formula, symmetry, case, functional, remark, result
RuTi, Pm-3m, Fe on Ru's site, RPBE on r2SCAN geometries, not checked against measurements, "Fe impurity formation energy, referenced to bulk Fe and bulk Ru 0.82 eV"
GaP, -, "defect pair of P-site N and H in an interstitial position (N_{P}–H_{i}), charge 0, spin 1/2, about C3v symmetry, nucleus: N with 1 H at 1.04 Å and 3 Ga at 2.03 Å, part of the defect, 3.16 Å from the atom with the most spin", hybrid DFT (HSE06), -, nitrogen-14 hyperfine interaction tensor eigenvalue closest to zero 52.6 MHz; ¹⁴N principal hyperfine coupling constant (middle by magnitude) 52.6 MHz; largest-magnitude principal value of the ¹⁴N hyperfine tensor 65.5 MHz; core-polarization correction to the ¹⁴N Fermi-contact hyperfine coupling -3.23 MHz
Mo((CH3)3CN)2Cl2* → Mo(CH3C(CH2)(CH3)N)((CH3)3CN)Cl2* + H* on Mo(110) with 14.3 Zn nm⁻² preadsorbed, -, 1.75 nm² cell, optB88-vdW//rev-vdW-DF2, the same calculation in rev-vdW-DF2 missed its lab check on clean surfaces' barriers; the clean surface was searched harder than the layer, "change in transition-state energy from the clean surface, with both energies relative to the gas 4.93 eV"
"bare α-quartz SiO2(0001), closed by siloxane bridges", -, "etch step (*O)2SiF2 + HCl(g) → (*O)SiClF2 + *OH (HCl breaking the Si-O back bond; once the site has reacted with 2 HF), 1.44 nm² cell", r2SCAN+rVV10, -, d(Si–Cl) of the new bond in the product 2.00 Å; d(O–H) of the new bond in the product 0.97 Å